First-principles data

Crystal	Symmetry	System	Theory	Result
BaLu2Se4	Pnma	-	HSE06	calculated minimum vertical gap between the valence and conduction bands 2.08 eV
Cu$_{2}$O containing 10^18.5 Li atoms/cm³, grown at 1100 °C and anion richness 0.3 (0 = anion-poor, 1 = anion-rich)	-	-	VASP (PBEsol)	acceptor level above the valence band maximum 0.145 eV
WLiCsO$_{4}$	C222$_{1}$, No. 20	-	r²SCAN	formation energy -2.42 eV/atom
Au$_{3}$Cu/Pd(111) at 100 °C	-	-	VASP (RPBE)	d-band center -3.02 eV; lowest swap energy with the first subsurface layer -0.14 eV; C–O stretching mode of atop-bound CO 2074 cm⁻¹; T$_{des}$ 102 K
Be4P6N12Se	I-43m	(100) surface	r²SCAN	electron work function 6.30 eV
Sn$_{3}$Ti$_{2}$	Cmce, No. 64	-	r²SCAN	crystallographic density D$_{x}$ 7.17 g/cc; signed distance to the hull of all other phases (positive above) -12 meV per atom; crystal binding energy relative to isolated atoms 4.13 eV/atom; DOS at the Fermi level 0.39 per eV per atom
VTiN$_{2}$	P6$_{3}$/mmc, No. 194	-	r²SCAN	site magnetic moment (max.) 0.84 Bohr magnetons; magnetization 0.00 T; magnitude of the spin polarization at the Fermi level 0.0 %; E(lowest non-FM order) − E(FM) -32.3 meV per magnetic atom
sulvanite NbCu$_{3}$Te$_{4}$	P$\bar{4}$3m, No. 215	-	HSE06	calculated minimum vertical gap between the valence and conduction bands 2.02 eV